Zn3Ca2S4Te (R3m, #160) by r²SCAN => energy of formation -1.19 eV/atom
InLa2SbTe6 (Cm, #8) by r2SCAN+D3(BJ) => energy of formation -0.96 eV/atom